Computed values

## Zn$_{4}$RbAs$_{3}$ [P4/mmm], under biaxial strain of +1% in the (001) plane
MACE-MPA-0 (machine-learned potential) results
remark: without LO-TO splitting
highest zone-center phonon: 204 cm⁻¹

## PbTi$_{3}$O [Pm$\bar{3}$m]
r2SCAN+rVV10 results
volume: 15.2 Å³ per atom